DFT results

rev-vdW-DF2 run on WHO2Cl adsorbed on W(110) (remark: some starts fell apart, so it may be short-lived) finished: shortest W-W bond length at the adsorbate/surface interface = 2.61 Å, shortest Cl-W distance (adsorbate Cl, surface W) = 2.53 Å, shortest H-W distance (adsorbate H, surface W) = 1.91 Å, shortest O-W distance (adsorbate O, surface W) = 1.95 Å, internal W-Cl bond length of the adsorbate = 2.49 Å, internal W-H bond length of the adsorbate = 1.94 Å